DFT results

DFT (r2SCAN) run on HfTi2PdNi3P4 [Pm], at 6 GPa finished: density of states within about 0.4 eV of the Fermi level = 0.324 states/eV per atom
DFT (r2SCAN) run on Au2CuPd7Sn2 [Cm] finished: density of states within about 0.4 eV of the Fermi level = 0.393 states/eV per atom
r²SCAN+D3(BJ) run on Ti4S2Se5Te [#156], with the lattice vectors of Hf4S2Se5Te (remark: doubtful: the average over energy may be far from the value at the Fermi level itself, and can even change the other way) finished: density of states within about 0.4 eV of the Fermi level = 0.500 states/eV per atom
HSE06+D3(BJ) run on TaSn3S2Se6 [#156], 4.5 GPa finished: density of states within about 0.4 eV of the Fermi level = 0.134 states/eV per atom
rev-vdW-DF2 run on SnPt3S4Se4 [#156], 0.5 GPa finished: density of states within about 0.4 eV of the Fermi level = 0.209 states/eV per atom
rev-vdW-DF2 run on SnAu2H8 [#2] finished: density of states within about 0.4 eV of the Fermi level = 0.057 states/eV per atom
hybrid DFT (HSE06) run on Ni3Ag6InSb [Cm], +1% uniaxial strain along [010], other dimensions held finished: density of states within about 0.4 eV of the Fermi level = 0.321 states/eV per atom
DFT (LDA) run on HfRuGe [#46] finished: density of states within about 0.4 eV of the Fermi level = 0.393 states/eV per atom
DFT (r2SCAN) run on HfZrFe4 [P-3m1], on the lattice of HfTiFe4 finished: density of states within about 0.4 eV of the Fermi level = 0.523 states/eV per atom, spin polarisation near the Fermi level = -0.96 %, shear modulus (Hill average) = 97.20 GPa, Young's modulus (Hill average) = 247.9 GPa, elastic constant C11 = 327.3 GPa, elastic constant C12 = 113.5 GPa
r²SCAN+rVV10 run on HfZr3Se6Te2 [#156], 4.5 GPa finished: density of states within about 0.4 eV of the Fermi level = 0.201 states/eV per atom
hybrid DFT (HSE06) run on TiPdGe [Pnma] finished: density of states within about 0.4 eV of the Fermi level = 0.222 states/eV per atom
r²SCAN+SOC run on V11Mo [#71], -0.75% [010] uniaxial strain finished: density of states within about 0.4 eV of the Fermi level = 1.474 states/eV per atom